| formula | space group | case | theory | result |
|---|---|---|---|---|
| TiAsCl | #156 | - | PBE+D3(BJ) | energy of formation -0.92 eV/atom |
| PbSnSSe | - | free-standing 2D crystal | DFT (PBE) | calculated band gap 0.95 eV |